Calculated properties

Al4SnSe7 [Pc] / r2SCAN+rVV10 with HSE06 band edges / p-type doping limit above the VBM: 0.60 eV / E$_C$ − E$_F$ at the n-type dopability limit: 0.84 eV